DFT results

HSE06 hybrid DFT gives a gallium vacancy near the interface of Al₂O₃ with the As-terminated (001) surface of In₀.₅Ga₀.₅As (5.4 Å from interface 1 toward the In₀.₅Ga₀.₅As bulk, top As-terminated (001) In₀.₅Ga₀.₅As/Al₂O₃ boundary, bonds to 4 As) (remark: one site in one model; the defect moves or rebonds away from this site) a net spin magnetic moment in charge state 0 of 1 Bohr magnetons, a R_min(As-As) across the vacancy (charge 0) of 2.50 angstrom and a Hirshfeld spin moment of the As atom carrying the most spin, charge state 0 of 0.20 Bohr magnetons.
HSE06 hybrid DFT gives an O vacancy with added F near the interface of Si4O5N2 on Si(001) (0.6 Å into the amorphous Si4O5N2 from interface 1) (remark: one site in one model) a net spin magnetic moment in charge state -1 of 0.00 Bohr magnetons, a shortest bond length of the F atom, to Si, charge state -1 of 1.575 angstrom and a partial charge of the fluorine atom from intrinsic atomic orbitals, charge state -1 of -0.54 e.
HSE06-D3(BJ) on r²SCAN+rVV10 geometries gives one Se atom on free-standing monolayer h-BN with a four-atom hole (one N and its three neighbours) (where it lands) (remark: bonds of the sheet break open) a net spin magnetic moment μ_s of 0.00 Bohr magnetons, a m_opp,max within the PAW sphere of 0.57 Bohr magnetons, a largest magnitude among the atomic moments, PAW sphere of 0.57 Bohr magnetons and a calculated E_g at Γ (68-atom periodic sheet) of 1.49 eV.
HSE06 hybrid DFT gives C substituting for O, with H added, near the a-Al₂O₃/a-In₃GaZn₂O₈ interface (z = 2.3 Å into amorphous In₃GaZn₂O₈, with z = 0 at interface 1) (remark: one site in one model) a net spin magnetic moment in charge state -1 of 0.00 Bohr magnetons.
HSE06 hybrid DFT gives a single O vacancy in the near-interface region of an amorphous SiO₂/(-201)-oriented β-Ga₂O₃ structure (distance to interface 2 = 4.2 Å, in a-SiO₂, Si coordination number 2) (remark: one site in one model) a net spin magnetic moment in charge state +1 of 1 Bohr magnetons, a R_min(Si-Si) across the vacancy (charge +1) of 4.61 angstrom and a Hirshfeld spin moment of the Si atom carrying the most spin, charge state +1 of 0.71 Bohr magnetons.
HSE06 hybrid DFT gives Hf on Si's site near the interface of Hf0.5Zr0.5O2/SiO2 on Si(001) (0.1 Å into the amorphous Hf0.5Zr0.5O2 from interface 2, the first interface of SiO2 with Hf0.5Zr0.5O2, at a site bonded to 4 O) (remark: one site in one model) a net spin magnetic moment in charge state 0 of 0.00 Bohr magnetons, a shortest bond length of the Hf atom, to O, charge state 0 of 1.908 angstrom and a partial charge of the hafnium atom from intrinsic atomic orbitals, charge state 0 of 1.59 e.
HSE06+D3(BJ) gives interstitial H near the interface of amorphous Al2O3 on SnO(001) (0.2 Å into the SnO layer from interface 1, coordination 1 O (q = +1) and 1 Sn (q = -1)) (remark: one site in one model) a net spin magnetic moment in charge state 0 of 1 Bohr magnetons, a shortest bond length of the H atom, to Sn, charge state 0 of 1.871 angstrom, a partial charge of the hydrogen atom from intrinsic atomic orbitals, charge state 0 of -0.18 e and a Hirshfeld spin moment of the Sn atom carrying the most spin, charge state 0 of 0.40 Bohr magnetons.
HSE06 hybrid DFT gives interstitial C near the interface of Al2O3 on 4H-SiC(0001) (0.6 Å into the amorphous Al2O3 from interface 2, the C face, (000-1), of 4H-SiC against Al2O3, bonded to 1 C + 1 O at charge +2, bonded to 1 Al + 1 C + 1 O at charge -4) (remark: one site in one model) a net spin magnetic moment in charge state -3 of 1 Bohr magnetons, a shortest bond length of the C atom, to O, charge state -3 of 1.283 angstrom, a partial charge of the carbon atom from intrinsic atomic orbitals, charge state -3 of 0.10 e and a Hirshfeld spin moment of the C atom carrying the most spin, charge state -3 of 0.51 Bohr magnetons.
HSE06 hybrid DFT gives a Si vacancy near the interface of SiO2 on the polar faces of 4H-SiC (model 3) (0.6 Å into the 4H-SiC from interface 1, the Si face, (0001), of 4H-SiC against SiO2, at a site bonded to 3 C + 1 O) (remark: one site in one model) a net spin magnetic moment in charge state -1 of 1 Bohr magnetons, a shortest interatomic distance across the vacant site, O-C, for charge state q = -1 of 2.79 angstrom and a Hirshfeld spin moment of the C atom carrying the most spin, charge state -1 of 0.56 Bohr magnetons.
HSE06 hybrid DFT predicts that N-decorated O vacancy near the interface of amorphous Al₂O₃ on amorphous InGaZnO₄ (z = 6.6 Å into amorphous InGaZnO₄, with z = 0 at interface 2) (remark: one site in one model; the defect moves or rebonds away from this site) has a net spin magnetic moment in charge state +5 of 0.00 Bohr magnetons, a shortest bond length of the N atom, to O, charge state +5 of 1.220 angstrom and a partial charge of the nitrogen atom from intrinsic atomic orbitals, charge state +5 of 0.35 e.
HSE06 hybrid DFT gives an N dangling bond + H, backed by two Si, near the interface of Si₃N₄ on polar GaN faces (GaN(0001)/a-Si₃N₄, Ga face, interface 1, distance 5.3 Å into a-Si₃N₄) (remark: one site in one model) a net spin magnetic moment in charge state 0 of 0.00 Bohr magnetons.
HSE06+D3(BJ) gives interstitial H near the interface of amorphous Al2O3 on monolayer WSe2 (0.4 Å into the monolayer WSe2 from interface 2, bonded to 1 O at charge +1, bonded to 2 Al at charge -1) (remark: one site in one model; its depth differs with its charge) a net spin magnetic moment in charge state -1 of 0.00 Bohr magnetons, a shortest bond length of the H atom, to Al, charge state -1 of 1.653 angstrom and a partial charge of the hydrogen atom from intrinsic atomic orbitals, charge state -1 of -0.27 e.
HSE06 hybrid DFT predicts that a Si vacancy with added 4 H near the interface of HfO2 on Si(001) (3.1 Å into the Si from interface 1, the upper (001) face of Si against HfO2) (remark: one site in one model; its depth differs with its charge) has a net spin magnetic moment in charge state +2 of 0.00 Bohr magnetons.
HSE06 hybrid DFT predicts that a Ge vacancy with added 2 H near the interface of pseudomorphic Si0.5Ge0.5 on Si(001) (3.5 Å deep in Si₀.₅Ge₀.₅, measured from interface 1) (remark: one site in one model) has a net spin magnetic moment in charge state -1 of 1 Bohr magnetons and a Hirshfeld spin moment of the Ge atom carrying the most spin, charge state -1 of 0.19 Bohr magnetons.
HSE06 hybrid DFT predicts that nitrogen on the oxygen site near the interface of a-HfO₂ on a-InGaZn₄O₇ (z = 0.8 Å into a-InGaZn₄O₇ (z = 0 at interface 2), bonding neighbors: 1 Hf, 1 In, 2 Zn) (remark: one site in one model) has a net spin magnetic moment in charge state +5 of 0.00 Bohr magnetons, a shortest bond length of the N atom, to O, charge state +5 of 1.230 angstrom and a partial charge of the nitrogen atom from intrinsic atomic orbitals, charge state +5 of 0.28 e.
HSE06 hybrid DFT gives an O vacancy with 2 N in place of 2 O beside it near the interface of Al2SiO5 on GaN(0001) (GaN(0001)/a-Al₂SiO₅, Ga face, interface 1, distance 0.8 Å into a-Al₂SiO₅) (remark: one site in one model; its depth differs with its charge) a net spin magnetic moment in charge state 0 of 0.00 Bohr magnetons.